First-principles data

1. intermediate in the gas-phase ligand-exchange reaction MoF<sub>6</sub> + AlH(CH<sub>3</sub>)<sub>2</sub> → MoHF<sub>5</sub> + Al(CH<sub>3</sub>)<sub>2</sub>F, S = 0, new bonds formed and old bonds not yet broken: r²SCAN-D4//ωB97X-D3(BJ) (remark: not checked against measurements) relative enthalpy at 298 K (vs. separated reactants) -118.2 kJ/mol